Simulation summary

rev-vdW-DF2 predicts that the reaction RuF2* + H* → RuF* + HF* on Ru/Si-terminated CsCl-type RuSi(110) has a Ru-F bond length in the transition state (breaking bond) of 2.10 angstrom, a d_TS(F-H), forming bond of 1.39 angstrom, a ν_imag of the transition state (magnitude, slab frozen) of 800 cm^-1, a net Bader charge of the adsorbate at the transition state of -0.80 e and a ZPE difference between transition state and initial state of -0.07 eV.
rev-vdW-DF2 gives the surface step RuOF₄* + Al* → RuOF₃* + AlF* on the (0001) face of ruthenium (remark: further bonds break past the saddle) a Ru-F bond length in the transition state (breaking bond) of 2.01 angstrom, a d_TS(F-Al), forming bond of 2.58 angstrom, a ν_imag of the transition state (magnitude, slab frozen) of 125 cm^-1 and a net Bader charge of the adsorbate at the transition state of -0.59 e.
rev-vdW-DF2 predicts that the surface reaction Al(N(CH₃)₂)3(ads) + RuF₅(ads) → Al(N(CH₃)₂)3F(ads) + RuF₄(ads) on Al-terminated RuAl(100) (remark: the saddle has no imaginary mode on a rigid slab; further bonds break past the saddle) has a Ru-F bond length in the transition state (breaking bond) of 2.23 angstrom, a d_TS(Al-F), forming bond of 2.09 angstrom, a net Bader charge of the adsorbate at the transition state of -3.59 e and a ZPE difference between transition state and initial state of 0.01 eV.